Calculations on rhombohedral BrSeW (space group No. 160) with r²SCAN+rVV10 yield an energy of formation of -0.43 eV/atom.
Calculations on Li2TiTeO6 (space group Pnn2) with r²SCAN+rVV10 yield an energy of formation of -2.24 eV/atom.
Calculations on cubic Cl₄Li₂Mg (space group No. 227) with DFT-r2SCAN yield an energy of formation of -2.08 eV/atom.
Calculations on rhombohedral AsLu₂Te (space group No. 166) with DFT-PBE yield an energy of formation of -1.33 eV/atom.
With DFT-r2SCAN, we obtain for LaRhGe (space group Pnma) an energy of formation of -0.95 eV/atom.
Calculations on hexagonal ordered Cs₀.₅Li₁.₅Pt₃ (space group No. 175) with DFT-r2SCAN yield an energy of formation of -0.32 eV/atom.
With DFT-r2SCAN, we obtain for triclinic Cu₃S₄ScZn (space group No. 1) (without spin polarization) an energy of formation of -0.90 eV/atom.
With r²SCAN+rVV10, we obtain for KNaRu3As3 (space group P4mm) an energy of formation of -0.44 eV/atom.
With DFT-PBE, we obtain for tetragonal Fe₂Si₂Th (space group No. 139) (without spin polarization) an energy of formation of -0.71 eV/atom.
Calculations on orthorhombic ordered Ba₀.₅Ca₀.₅O (space group No. 62) with DFT-r2SCAN yield an energy of formation of -2.93 eV/atom.
Calculations on half-Heusler PbPdZr (space group No. 216) with r²SCAN+rVV10 yield an energy of formation of -0.63 eV/atom.
Calculations on Gd3Ni2 (space group C2/m) with DFT-r2SCAN yield an energy of formation of -0.26 eV/atom.